Calculations on Ni at the Σ7 (321)[-111] symmetric tilt grain boundary in bcc Mo (substituting for Mo, 2.69 solute atoms per nm²) with PBEsol + Landauer transport (remark: the same calculation in r2SCAN missed its lab check on pure metals' clean boundaries; may not be converged) yield a solute contribution to the specific grain boundary resistance of 0.166 fΩ m², a specific resistance (resistance × area) of 0.904 fΩ m², a mean electron reflection probability of 52.7 % and a conductance per area from the Landauer formula of 0.5825 ×10¹⁵ S/m². With RPBE on rescaled r2SCAN geometries, we obtain for a freestanding nanowire (growth direction [110], diameter 0.99 nm) of cubic OsAl [Pm3̄m] (24 atoms per repeat, as Al12Os12, 300 K, current along the wire) (remark: not checked against measurements; partly reconstructed from the ideal cut; very sensitive to the Fermi level) a ballistic conductance of 1.72 G₀, a specific ballistic conductance G_b/A of 0.171 ×10¹⁵ S/m², a (G_bal/A)/(G_bal/A)_bulk of 0.128 and a (σ/τ)/(σ/τ)_bulk at equal constant τ of 0.0330. Calculations on MoOI* on Si-terminated Mo₅Si₃(110) with optB88-vdW//rev-vdW-DF2 (remark: the same calculation in rev-vdW-DF2 missed its lab check on binding energies) yield a harmonic Gibbs free energy of adsorption at 10 Pa and 200 °C of -3.80 eV, a harmonic Gibbs free energy of adsorption at 10 Pa and 300 °C of -3.50 eV and a harmonic Gibbs free energy of adsorption at 10 Pa and 400 °C of -3.19 eV. With r2SCAN meta-GGA, we obtain for an In atom (bonded to 6 O; 2.68 Å from the defect) at interstitial H (charge -1; as a hydroxyl; nearest metals In at 2.6 Å, In at 2.6 Å, In at 2.7 Å, Ga at 3.1 Å and In at 3.1 Å) in amorphous InGaZnO_x (In/Ga/Zn molar ratio 4/1/1) (remark: not checked against measurements; a learned potential made the glass; metals trap two of the electrons, and in HSE06 such forms are almost never as stable as charge +1; includes a lasting rearrangement of the glass; without the cell's charged background, about 0.2 eV higher per unit of positive charge; with the core hole its sign may differ) an initial-state In 1s binding energy relative to the average for indium in the defect-free film of -0.01 eV and an In 1s binding energy shift in the initial-state approximation, relative to the same atom without the defect of 0.17 eV. Calculations on the aqueous cleavage of the Si-B bond of SiH2(OH)-BH3⁻ (a cluster model of boron-doped silicon) by HF2⁻ with NH4⁺ (3 further explicit waters, etchant at 1 mol/L, its parts already together, direct path with no adduct) with B3LYP-D4/C-PCM (remark: this method missed its lab check) yield a free-energy increase ΔG at 25 °C between the two states identified by ωB97M-V as setting the barrier of 77.9 kJ/mol. With r2SCAN molecular dynamics, we obtain for the recoil ejection of GeH from the surface of (2×1) Ge(100) dimer surface with SH–dimer–H units, SH consistently on the same side of the row (kick along the outward normal to the group GeH as a whole, which has 3 Ge-Ge bonds to the surface and whose Ge lies 2.34 Å below the highest atom, 1.28 nm² cell at 0 K, one trajectory after a recoil of 7.901 eV) a surface-normal KE of GeH at 13.06 fs of 6.85 eV, a surface-normal KE of GeH at 23.64 fs of 5.29 eV, a surface-normal KE of GeH at 39.04 fs of 3.40 eV, a surface-normal KE of GeH at 56.64 fs of 2.57 eV, a surface-normal KE of GeH at 77.33 fs of 2.08 eV and a surface-normal KE of GeH at 99.96 fs of 1.58 eV. Calculations on V_Si with 4 H atoms added, near the interface of Si₃N₄ on Si(001) (3.8 Å into the Si from interface 1) with r2SCAN meta-GGA (remark: one site in one model; the defect moves or rebonds away from this site; includes a wider rearrangement of the stack; its rebonding leaves an atom further out short of a bond; not checked against measurements) yield an energy of passivation with H₂ molecules as the source or sink of atoms (E_F midway between the Si VBM and CBM, negative if exothermic) of -2.79 eV. With HSE06 ΔSCF on r2SCAN+rVV10 geometries, we obtain for a Cl atom (in Cl3Si; bonded to Si, and to Hf of the surface) of reacted SiCl4 (split into Cl3Si (on Hf and O) and Cl (on Hf)) on clean (001) face of HfO₂ in the monoclinic phase (coverage 0.95 per nm²) (remark: not checked against measurements; the surface is metastable, as it has a lower form; includes a rearrangement of the slab; other products may be lower) a Cl 2p3/2 binding energy shift relative to Cl bonded to Si in gas-phase SiCl₄ of -0.73 eV. Calculations on a C atom (bonded to 3 H and C) of intact adsorbed acetic acid on pristine (101̄0) facet of β-phase Si₃N₄ (coverage 0.76 per nm²) with PBEsol ΔSCF on r2SCAN+rVV10 geometries (remark: not checked against measurements; at best metastable, as a reacted form is lower; a bond of the surface opens) yield a C 1s core-level shift (CLS) from the line of C with bonds to 3 H and to C in gas-phase AcOH of -1.61 eV. With HSE06-D3(BJ) on r2SCAN+rVV10 geometries, we obtain for one H atom on free-standing graphene with a divacancy whose 4 rim atoms are replaced by O (remark: barely checked against measurements) a binding energy E_b at the lowest-energy site (with respect to the isolated atom, positive for binding) of 2.18 eV, a ΔE relative to ½ H₂, deepest site of 0.08 eV and an energy of the deepest site relative to adsorption on the pristine sheet of -1.41 eV. With binary-encounter-Bethe (BEB) theory on Hartree-Fock orbitals with an ωB97M-V threshold, we obtain for gaseous SH(NEt2) (name: (diethylamido)hydridosulfur) (remark: this method missed its lab check) a peak total electron-impact ionisation cross-section of 16.7 Å². With r2SCAN meta-GGA, we obtain for an O vacancy holding one H (charge 0; as H on metal; the missing O was bonded to 2 Ga and 2 Zn; nearest metals Ga at 1.8 Å, Zn at 1.8 Å, Zn at 2.5 Å, Ga at 2.6 Å and Zn at 3.3 Å) in amorphous In-Ga-Zn oxide (In:Ga:Zn = 1:1:4) (remark: not checked against measurements; a learned potential made the glass; it may ionize in a larger cell; this form is never the stable one in HSE06) a standard deviation of the complete electron paramagnetic resonance line shape from hyperfine coupling to indium, gallium and hydrogen nuclei of 58.1 mT, a standard deviation of the full EPR spectrum due to In, Ga and H hyperfine splittings excluding the largest-contributing nucleus of 11.4 mT and a spin participation ratio (as a fraction of a cell of about 160 atoms) of 0.050. Calculations on an isolated Al adatom on the bare RuAl(110) surface (unreacted with the surface) with RPBE (remark: the same calculation in r2SCAN+rVV10 missed its lab check) yield an atomic binding energy to the surface, referenced to the atom in vacuum (positive if bound) of 3.77 eV. Calculations on the gas-phase proton-transfer reaction SiCl₃I + HI → SiCl₂I₂ + HCl with ωB97M-V//ωB97X-D3(BJ) yield an Eckart tunneling correction factor for the highest transition state at 100 °C of 1.1, an Eckart tunneling correction factor for the highest transition state at 200 °C of 1.1, an Eckart tunneling correction factor for the highest transition state at 300 °C of 1 and an Eckart tunneling correction factor for the highest transition state at 400 °C of 1. Calculations on an In atom (bonded to 5 O; to 6 O without the defect; 2.13 Å from the defect) at an O vacancy with one H 3.4 Å away (charge -1; as H on metal; the missing O was bonded to 1 In, 1 Ga and 2 Zn; the metals nearest to the vacant site are In at 1.4 Å, In at 2.1 Å, In at 2.1 Å, Zn at 3.0 Å and Ga at 3.4 Å) in amorphous InGaZnO_x (In/Ga/Zn molar ratio 4/2/3) with HSE06 on r2SCAN geometries (remark: such values missed their lab check, which had only other elements; a learned potential made the glass; metals trap two of the electrons, and in HSE06 such forms are almost never as stable as charge +1; the sign means little, as η is near 1) yield a ¹¹⁵In quadrupolar coupling constant C_Q of 267 MHz. Calculations on Ir at a substitutional site in cubic Nb [Im3̄m] with RPBE (remark: the same calculation in PBEsol missed its lab check) yield an isotropic elastic dipole (positive for lattice expansion) of -5.8 eV. Calculations on a Cl atom (bonded to Cu of the surface) of reacted SiMe3Cl (split into C3H9Si (on Cu and O) and Cl (on Cu)) on pristine Cu₂O(111) (coverage 0.81 per nm²) with r2SCAN+rVV10 (remark: another termination may be more stable; the surface is metastable, as it has a lower form; includes a rearrangement of the slab; other products may be lower) yield a length of the Cl-Cu bond to the substrate of 2.10 angstrom and a perpendicular height above the outermost heavy atom of the adsorbate-free substrate of 1.3 angstrom. Calculations on He migration by the interstitial mechanism in zinc-blende InP [F-43m] (path: the lowest for long-range travel, charge 0) with r2SCAN meta-GGA (remark: a rival form or path lies close; this method missed its lab check) yield an activation energy for migration under hydrostatic strain, volume change -1.5% of 0.563 eV, an activation energy for migration under hydrostatic strain, volume change +1.5% of 0.531 eV, a minimum hopping barrier among orientations at ε_biaxial = -2% in the (001) plane of 0.561 eV, a minimum hopping barrier among orientations at ε_biaxial = +2% in the (001) plane of 0.523 eV, a lowest migration barrier over all orientations with uniaxial stress along [110] giving -1% strain of 0.537 eV and a lowest migration barrier over all orientations with uniaxial stress along [110] giving +1% strain of 0.528 eV. With ωB97M-V/SMD//B3LYP-D4, we obtain for Si-N bond breaking by H2O, with assistance from NH₃, in the water-solvated Si(CH₃)₃-NHSiH₃ cluster model of SiCN (3 further explicit waters, etchant at 1 mol/L, an alternative to the lowest path found, direct path with no adduct) (remark: this method missed its lab check; ωB97M-V's Si-N barriers are far below those from measured etch rates) a Gibbs free energy barrier at 25 °C (largest rise from the reactants or any preceding minimum) of 121.9 kJ/mol. With DFT (PBEsol), we obtain for Fe5 cluster on freestanding monolayer MoS₂ with one in 16 top S atoms missing (lowest form found, unreacted with the surface) (remark: the same calculation in r2SCAN+rVV10 missed its lab check) an excess energy per atom relative to the bulk metal of 1.46 eV and an E_bind per atom, free-atom reference (positive = stable) of 4.20 eV. Calculations on an O atom (bonded to 4 Zn; 2.79 Å from the defect) at interstitial H (charge -1; as H on metal; nearest metals Zn at 1.7 Å, Zn at 1.7 Å, Zn at 2.2 Å, Zn at 2.8 Å and Zn at 3.4 Å) in amorphous Ga-Zn oxide (Ga:Zn = 1:5) with HSE06 on r2SCAN geometries (remark: such values missed their lab check; a learned potential made the glass; usually not the lowest form at this charge) yield a ¹⁷O quadrupole coupling constant (C_Q) of -1.89 MHz. With transition-state theory with Eckart tunneling on ωB97M-V//ωB97X-D3(BJ), we obtain for the gas-phase proton-transfer reaction VOCl₃ + H₂O₂ → VO(OOH)Cl₂ + HCl (remark: this method missed its lab check on rates) a log10(k_∞/cm³ molecule⁻¹ s⁻¹) at 100 °C of -21.3, a log10(k_∞/cm³ molecule⁻¹ s⁻¹) at 200 °C of -19.8, a log10(k_∞/cm³ molecule⁻¹ s⁻¹) at 300 °C of -18.8 and a log10(k_∞/cm³ molecule⁻¹ s⁻¹) at 400 °C of -18.1. Calculations on hydrogen interstitial defect in a-Sn-Zn-O, Sn/Zn = 2/1 (mean over sites) with DD-PBE0 (remark: a learned potential made the glass; not checked against measurements) yield a depth of the (+1/-1) level below the conduction band edge with only the hydride included in charge state -1 of -0.87 eV. Calculations on Sr on Al's site in Al2SbAs [P-4m2] (an ordered alloy) with HSE06 hybrid DFT (remark: a charge may not be stable; not checked against measurements) yield a zero-phonon transition energy for electron capture by the q = 0 defect of 0.94 eV. Calculations on a Si atom (in Cl2HSi; bonded to H and 2 Cl, and to O of the surface) of reacted SiHCl3 (split into Cl2HSi (on O) and Cl (on La)) on hydroxylated (0001) slab of hexagonal La₂O₃ (OH coverage: 10.0 nm⁻²) (coverage 0.83 per nm²) with PBEsol ΔSCF on r2SCAN+rVV10 geometries (remark: not checked against measurements; one of several forms of this termination; the surface is metastable, as it has a lower form; other products may be lower; a little less sure, as it converged slowly) yield a Si 2p3/2 core-level binding energy shift ΔE_B referenced to Si coordinated by H and 3 Cl in the free SiHCl₃ molecule of -3.16 eV. With rev-vdW-DF2, we obtain for CH₃CH₂OH* → CH₂CH₂OH* + H* on Ru(0001) precovered with 5.9 Cl/nm² (1.02 nm² cell) (remark: not checked against measurements) an energy change of the surface reaction, each species adsorbed on its own of 0.22 eV. With RPBE, we obtain for Ru at the fcc Cu Σ19(331)[11̄0] symmetric tilt grain boundary (one solute atom per 1.11 nm²) (remark: the same calculation in r2SCAN missed its lab check) a solute binding energy at the most stable site relative to a substitutional site in bulk Cu, negative if bound of -0.06 eV. Calculations on intermediate IM2 in the attack of HF on Si(GeH₃)(OH)F-GeH₃ (a molecular model of SiGe) leading to Si–Ge cleavage in water (3 further explicit waters, etchant at 1 mol/L, associative path; at this point: with the bond broken and a new group on the center) with ωB97M-V/SMD//B3LYP-D4 yield an IAO net charge q(Si) of the central atom of 1.65 e and a partial charge on the leaving germanium from intrinsic atomic orbital analysis of -0.30 e. Calculations on an H on metal at interstitial H (charge -1) in amorphous InGaZnO_x (In/Ga/Zn molar ratio 1/2/1) with LAK on r2SCAN geometries (remark: such values missed their lab check, which had only other elements; a learned potential made the glass; most sites include a lasting rearrangement of the glass; most sites probably have a lower form) yield a ²H C_Q magnitude (mean of 31 sites) of 0.068 MHz, a min. absolute ²H QCC (C_Q, 31 sites) of 0.032 MHz, a max abs(C_Q) for ²H over 31 sites of 0.105 MHz, a ²H C_Q magnitude std. dev. (1σ, 31 sites) of 0.016 MHz, a size of the quadrupole coupling C_Q of ²H, mean over the 7 sites where it's bonded to 1 Ga of 0.078 MHz and an average of abs(C_Q) for hydrogen-2 over the 11 sites where it is bound to 1 Ga and 1 Zn of 0.063 MHz. Calculations on the nearest metal to an H on metal at an O vacancy holding one H (charge +1) in amorphous InGaZnO_x (In/Ga/Zn molar ratio 1/3/6) with LAK on r2SCAN geometries (remark: such values missed their lab check; a learned potential made the glass; some sites include a lasting rearrangement of the glass) yield a max abs(C_Q) of ⁷¹Ga for 13 sites with Ga as that atom of 27.9 MHz and a 1σ spread of the ⁷¹Ga NQCC (C_Q, absolute value) across 13 Ga-occupied sites of 6.5 MHz. With HSE06 ΔSCF on r2SCAN geometries, we obtain for a Zn atom (neighbours O at 1.93, 1.94 and 2.06 Å; H at 1.74 Å; nearest metal Zn at 2.85 Å; 1.74 Å from the defect) at interstitial H (charge -1; as H on metal; nearest metals Zn at 1.7 Å, In at 1.9 Å, Zn at 2.8 Å, Zn at 3.0 Å and Zn at 3.4 Å) in amorphous In-Zn-O with In:Zn = 2:1 (remark: not checked against measurements; a learned potential made the glass; usually not the lowest form at this charge; includes a lasting rearrangement of the glass; without the cell's charged background, about 0.2 eV higher per unit of positive charge) a Zn 2p core-level binding energy shift relative to the Zn average in the defect-free film of 0.44 eV. With r2SCAN+rVV10, we obtain for the band of the rock of CH2 bonded to two C (mixed with the Si-O stretch of OH bonded to Ir and Si; bend of CH bonded to two C and Ir; the 2nd highest in wavenumber of 5 such; one mode per cell) at the reacting site after the step O-H* + Ir(EtCp)(cod) → O-Ir(cod)* + EtCpH (cod = 1,5-cyclooctadiene) on α-cristobalite SiO2(101) with 4.9 single silanols per nm² (1.6 nm² cell) (remark: the product may have lower forms) a contrib. of named motion to band of 37 %.